compound  symmetry  case  theory  result
Ba4Te2PS7  P1  close pair  hybrid DFT (HSE06)  shortest distance between the two P atoms 2.243 Å
FePd5  -  (010) thin film, about 11 Å thick  WC  density of states within about 0.2 eV of the Fermi level 0.965 states/eV per atom; spin polarisation near the Fermi level -24.01 %; largest spin moment on one atom 3.299 μB